Co7Cu in Fm-3m
functional: DFT (r2SCAN)
lowest optical phonon frequency at Γ (imaginary shown as negative): 128.2 cm⁻¹

monoclinic Cu6RhAg3 in Pm, no. 6
functional: DFT (PBEsol)
density of states N(E) averaged over approximately EF ± 0.4 eV: 0.429 states/eV per atom
degree of spin polarisation around EF: -2.38 %
highest Γ-point phonon frequency of the simulation cell: 256.9 cm⁻¹
max. atomic spin moment ms: 0.176 Bohr magnetons
E_mix (ref. Rh2Cu3 and Ag2Cu3, both R-3m): 42.32 meV/atom

tetragonal Y2AsN in P4/mmm, no. 123
functional: PET-OMat-S (machine-learned potential)
V/N: 20.1 A^3/atom

RbLiWO4 in I-4
functional: hybrid DFT (HSE06)
calculated minimum direct band gap: 6.368 eV

RuPt2Ag in P4/mmm
functional: LAK
density of states N(E) averaged over approximately EF ± 0.2 eV: 0.998 states/eV per atom
average electron speed at the Fermi level: 3.706 10⁵ m/s

trigonal Al10TiNb in P312, no. 149
functional: DFT (r2SCAN)
ρ: 3.554 g cm⁻³
nearest-neighbor distance averaged over all atoms: 2.785 Å
lattice parameter along the a axis: 4.969 Å
unit-cell parameter c: 8.972 Å
average of the 12 shortest interatomic distances from the Ti site: 2.825 Å

rhombohedral AlGa3Zn2O8 in R-3m, no. 166, biaxial ε∥ = +3%, (0001) plane
functional: SevenNet-l3i5 (machine-learned potential)
V/N: 11.0 A^3/atom

monoclinic YLa3O8 in Cm, no. 8, same cell size and shape as YLu3O8
functional: DFT (r2SCAN)
calculated bandgap energy: 3.87 eV

tetragonal Ag4IClBr2 in I-4, no. 82
functional: HISS
lowest optical phonon frequency at Γ (imaginary shown as negative): 26.33 cm⁻¹

monoclinic LaHTeS in Pm, no. 6
functional: DFT (r2SCAN)
aggregate shear-wave velocity VS: 1.633 km s⁻¹
Debye temperature from elastic constants: 182.4 K

β-WB in Cmcm, no. 63
functional: hybrid DFT (HSE06)
remark: without LO-TO splitting
highest-frequency Γ mode without LO–TO splitting: 671 cm⁻¹

rhombohedral MgCd6Te7 in R3m, no. 160
functional: DFT (PBEsol)
effective mass of electrons: 0.07 m0

tetragonal Na2LiBN2 in I4/mmm, no. 139
functional: WC
remark: doubtful
hole effective mass mh* harmonically averaged over directions: 2.667 m0

KTlPdCl3Br in Pm
functional: PET-OMat-S (machine-learned potential)
arithmetic mean of the Voigt and Reuss shear moduli: 5.97 GPa
modulus of elasticity (Hill average): 15.37 GPa
highest Γ-point phonon frequency of the simulation cell: 310.4 cm⁻¹
E_mix (ref. Tl2PdCl3Br and K2PdCl3Br, both Amm2): 0.138 meV/atom
Voigt-Reuss-Hill Poisson ratio ν_VRH: 0.286
polycrystalline longitudinal sound velocity: 2.274 km s⁻¹

cubic ZnNi4Sc in F-43m, no. 216
functional: SCAN
V/N: 12.3 A^3/atom

rhombohedral GeSb2S4 in R-3m, no. 166, biaxial ε∥ = -3%, (0001) plane
functional: hybrid DFT (HSE06)
calculated bandgap energy: 0.69 eV

tetragonal CuIr2Hf3 in P4/mmm, no. 123
functional: LAK
remark: doubtful: it includes the strain energy of another functional's geometry
ΔHf: -0.76 eV/atom

trigonal Mg2SrPAs in P3m1, no. 156
functional: hybrid DFT (HSE06)
calculated minimum direct band gap: 2.632 eV

RbBrF in I4/mmm, on the lattice of RbIF
functional: hybrid DFT (HSE06)
remark: without LO-TO splitting
highest-frequency Γ mode without LO–TO splitting: 284 cm⁻¹

trigonal WVCN in P3m1, no. 156, -0.8% strain applied along the [11-20] axis
functional: vdW-DF-cx
V/N: 9.5 A^3/atom

Nb2W3C2N3 in P3m1
functional: DFT (r2SCAN)
ΔHf: -0.60 eV/atom

orthorhombic Sn2CuAu2Co in Immm, no. 71, +1.5% strain applied along the [100] axis
functional: PET-OMat-S (machine-learned potential)
remark: not the ground state
V/N: 18.3 A^3/atom

rhombohedral Ga5P2As2Sb in R3m, no. 160, at 3 gigapascals
functional: DFT (r2SCAN)
calculated minimum direct band gap: 0.292 eV

rhombohedral TaLi7O6 in R3, no. 146, +2.4% strain applied along the [0001] axis
functional: DFT-LDA
calculated bandgap energy: 4.43 eV

trigonal PtRbO6I in P312, no. 149, biaxial ε∥ = -0.8%, (11-20) plane
functional: DFT (r2SCAN)
lattice parameter along the a axis: 5.164 Å
unit-cell parameter c: 6.357 Å
ρ: 5.656 g cm⁻³
nearest-neighbor distance averaged over all atoms: 2.025 Å
minimum distance from Rb to its nearest neighbors: 2.845 Å
distance from Rb to its farthest first-shell neighbor: 2.849 Å

rhombohedral SnPd3Se5 in R3, no. 146
functional: DFT (r2SCAN)
ΔHf: -0.31 eV/atom

rhombohedral Ta3WZr2 in R-3m, no. 166
functional: DFT (PBEsol)
V/N: 19.3 A^3/atom

Mg2SeCl2 in P-3m1
functional: rev-vdW-DF2
remark: without LO-TO splitting
highest-frequency Γ mode without LO–TO splitting: 357 cm⁻¹

tetragonal Hg5S4Te in I-4, no. 82
functional: DFT (r2SCAN)
remark: without LO-TO splitting
highest-frequency Γ mode without LO–TO splitting: 269 cm⁻¹

Mg2CdBN3 in P63/mmc
functional: SevenNet-0 (machine-learned potential)
lowest optical phonon frequency at Γ (imaginary shown as negative): 33.12 cm⁻¹

Zn6S3SeTe2 in P3m1
functional: DFT (r2SCAN)
lowest optical phonon frequency at Γ (imaginary shown as negative): 32.05 cm⁻¹
mean κ_lat (T = 300 K): 8.060 W m⁻¹ K⁻¹
κL (⊥ c, 300 K): 9.236 W m⁻¹ K⁻¹
lattice thermal conductivity (κxx + κyy + κzz)/3 at 300 K with one isotope per element: 8.329 W m⁻¹ K⁻¹

rhombohedral ScSbCo2O6 in R3, no. 146
functional: PET-OMat-S (machine-learned potential)
remark: not the ground state
B0: 166 GPa